Simulation summary

compound & symmetry & system & functional & result \\
\hline
VSnSe$_{4}$ & P-3m1 & in the ferromagnetic phase & PBE+D3(BJ) & formation enthalpy -0.4 eV atom⁻¹ \\
Zr2Ti2CoPt & C2/m & - & DFT-PBEsol & lattice parameter a 8.669 angstrom; b 5.301 angstrom; c-axis length 5.273 angstrom; calculated density 8.916 g/cm^3; mean nearest-neighbour distance 2.672 angstrom; conventional-cell β 125.1 deg \\